{"compound": "intergranular diffusion of nitrogen along the Σ3(112)[1-10] symmetrical tilt boundary of bcc tantalum", "method": "PBEsol", "remark": "the same calculation in r2SCAN missed its lab check", "interstitial N Em ∥ [1-10] [eV]": 2.06, "interstitial N Em ∥ [11-1] [eV]": 2.04}